AlCoCu₂ (P3m1, trigonal), in the unit cell of Ir₂CoAl by revTPSS (remark: doubtful) → net spin moment 0.3 Bohr magnetons per atom
Hg₆SeS₂Te₃ (P31m, trigonal), in the unit cell of Cd₆SeS₂Te₃ by PBEsol → mean nearest-neighbour (NN) spacing 2.614 Å, mean bond length between the Hg site and its 4 nearest neighbours 2.690 Å
Mn₃NiTe₄ (C2/m, monoclinic) by PBE → atomic volume 22 Å³/atom
ordered Ge₀.₃₇₅Si₀.₆₂₅ (P3m1, trigonal), -0.5% (0001) biaxial strain by Tersoff (force field) → minimum optical phonon frequency ω_min at the Γ point (imaginary modes negative) 81.37 1/cm
Ga₉Fe₂Y₃ (C2/m, monoclinic) by PBE → net spin moment 0.0 Bohr magnetons per atom
AlBNP (P6̄m2, hexagonal) by r²SCAN0 (remark: doubtful: the k-mesh, or the interpolation on it, may be too coarse) → calculated electronic band gap 2.1 eV
Sn₃Cu₅Ag₇Sb (Pmm2, orthorhombic), sheared by +1.12% between the [001] and [010] axes by PBE → mean nearest-neighbour (NN) spacing 2.810 Å, shortest Ag–neighbor distance in the first coordination shell 2.742 Å, d_max from Ag to its first coordination shell 3.430 Å
Fe₇Ge₄ (P6̄m2, hexagonal) by r²SCAN (remark: doubtful) → formation energy per atom 0.0 eV per atom